First-principles data

1. NbKS3 in R3m, ε_[0001] = -0.75%, uniaxial: DFT (PBE) energy relative to the unstrained structure 0.309 meV per atom, σ_uniaxial (tensile > 0) -0.400 GPa